[DFT (r2SCAN)] CsRbH2Br2Cl2 in C2 (remark: doubtful): directional harmonic mean hole mass ⟨1/m_h*⟩⁻¹ = 1.530 mₑ
[PBEsol+D3] AlInGa6Te6Se2 in Cm: directional harmonic mean hole mass ⟨1/m_h*⟩⁻¹ = 0.155 mₑ
[DFT (LDA)] Se3S5 in P1 (remark: doubtful): directional harmonic mean hole mass ⟨1/m_h*⟩⁻¹ = 0.913 mₑ
[DFT (r2SCAN)] Cs2K3CuBi2 in R3m: directional harmonic mean hole mass ⟨1/m_h*⟩⁻¹ = 0.829 mₑ, enthalpy of mixing ΔH_mix from the R-3m end members Cs5CuBi2 and K5CuBi2 = -11.73 meV/atom
[DFT (PBEsol)] Ca3S5O in Imm2: directional harmonic mean hole mass ⟨1/m_h*⟩⁻¹ = 2.293 mₑ, Γ-point frequency of the computational cell's topmost phonon branch = 684.1 1/cm
[DFT (r2SCAN)] KNaPdS2 in Cmc2_1 (remark: doubtful): directional harmonic mean hole mass ⟨1/m_h*⟩⁻¹ = 2.313 mₑ
[DFT (r2SCAN)] PbCd3Se2S2 in Pmm2 (remark: doubtful): directional harmonic mean hole mass ⟨1/m_h*⟩⁻¹ = 1.431 mₑ
[vdW-DF3-opt1] AgTaN2 in I-42d: directional harmonic mean hole mass ⟨1/m_h*⟩⁻¹ = 0.879 mₑ
[vdW-DF2] CsRb2TcO4 in I-42m (remark: doubtful): directional harmonic mean hole mass ⟨1/m_h*⟩⁻¹ = 6.022 mₑ
[MS1] NaCd2InS4 in I-42m: directional harmonic mean hole mass ⟨1/m_h*⟩⁻¹ = 0.549 mₑ
[DFT (LDA)] ordered InTe0.5Se0.5 in P6_3mc, sheet, layer count 1: directional harmonic mean hole mass ⟨1/m_h*⟩⁻¹ = 0.232 mₑ
[MS-PBEl] CsRbLi2Cd2Te4 in C222 (remark: doubtful): directional harmonic mean hole mass ⟨1/m_h*⟩⁻¹ = 0.561 mₑ
[DFT (r2SCAN)] AuInO2 in R-3m (remark: doubtful: the gap is so narrow that the bands may be inverted): directional harmonic mean hole mass ⟨1/m_h*⟩⁻¹ = 0.513 mₑ
[DFT (LDA)] Ba4Si2Te7S in Pm: directional harmonic mean hole mass ⟨1/m_h*⟩⁻¹ = 0.935 mₑ
[DFT (PBEsol)] Zn5SSe2Te2 in Cm (remark: doubtful): directional harmonic mean hole mass ⟨1/m_h*⟩⁻¹ = 0.219 mₑ
[DFT (r2SCAN)] LaScTa2O8 in P2 (remark: doubtful): directional harmonic mean hole mass ⟨1/m_h*⟩⁻¹ = 4.769 mₑ
[WC] Cs2ZrCl4Br2 in C2/m (remark: doubtful): directional harmonic mean hole mass ⟨1/m_h*⟩⁻¹ = 3.235 mₑ
[DFT (LDA)] Cu3InTiSe4 in P-43m (remark: doubtful): directional harmonic mean hole mass ⟨1/m_h*⟩⁻¹ = 3.425 mₑ
[DFT (r2SCAN)] Au4InSb3O8 in R-3m (remark: doubtful): directional harmonic mean hole mass ⟨1/m_h*⟩⁻¹ = 1.386 mₑ
[DFT (r2SCAN)] In6Al2PtO8 in Fm-3m (remark: doubtful): directional harmonic mean hole mass ⟨1/m_h*⟩⁻¹ = 1.710 mₑ
[vdW-DF] CdInPSe in R3m: directional harmonic mean hole mass ⟨1/m_h*⟩⁻¹ = 0.137 mₑ
[DFT (r2SCAN)] MgHgZn2Se4 in I-4: directional harmonic mean hole mass ⟨1/m_h*⟩⁻¹ = 0.296 mₑ, VRH shear modulus G = 21.51 GPa, VRH-averaged elastic modulus E = 57.32 GPa, C11 = 75.45 GPa, C12 = 48.74 GPa, C13 = 48.16 GPa
[DFT (PBEsol)] LaY3HfZr3O14 in R-3m: directional harmonic mean hole mass ⟨1/m_h*⟩⁻¹ = 0.807 mₑ, enthalpy of mixing ΔH_mix from the R-3m end members LaY3Hf4O14 and LaY3Zr4O14 = -0.258 meV/atom
[DFT (PBEsol)] MgAgCl3 in P-31m (remark: doubtful): directional harmonic mean hole mass ⟨1/m_h*⟩⁻¹ = 1.636 mₑ